Computed values

Calculations on TiMo2Ga in No. 40 with DFT (r2SCAN) (remark: metallic, and in good metals electrons carry most of the heat) yield a K/G of 2.40, a compressional wave velocity of 6.04 km/s, a transverse speed of sound of 3.12 km/s, an average sound velocity of 3.50 km/s, a T_D of 420 K and a κ_L,min of 1.1 W m⁻¹ K⁻¹. Calculations on Mg4RhPtSn2 in P-6m2 with DFT (r2SCAN) yield a total DOS at the Fermi energy calculated with SOC of 0.17 per eV per atom. With DFT (r2SCAN), we obtain for Ti2Ir2BiSb in No. 6 an energy above hull (E_hull) of 40 meV per atom, an atomization energy per atom of 5.49 eV atom⁻¹, a mass density of 11.29 g/cm3 and an E_form (SOC) of -0.710 eV atom⁻¹. With DFT (r2SCAN), we obtain for VNiZn in No. 107 an optical reflectivity R at 450 nm of 55 %, an optical reflectivity R at 550 nm of 55 %, an optical reflectivity R at 633 nm of 52 % and an optical reflectivity R at 650 nm of 53 %.